When the (0001) surface of α-quartz SiO2 in P3221 (10.9 Å film) is calculated with r2SCAN, the γ$_{surf}$ is 2.6 J/m². Experimentally, SiO2 (quartz, P3121) has a mean surface energy of 0.78 J/m² (powder). We ran PET-OMat-S (machine-learned potential) on the (11-20) surface of Zn2SSe in R3m (5.8 Å film) and found that its γ$_{surf}$ is 0.4 J/m².